Calculated properties

When In substituting for Ge in ThGeSe (I4/mmm) (1 in 10) is calculated with DFT-r2SCAN (remark: doubtful), the density of states within about 0.4 eV of the Fermi energy is 0.254 states/eV per atom.
We ran optB86b-vdW on the (111) surface of HfRh3 (Pm-3m) (6.8 Å film) (remark: doubtful: it includes the strain energy of another functional's geometry) and found that its surface formation energy is 2.54 J m⁻².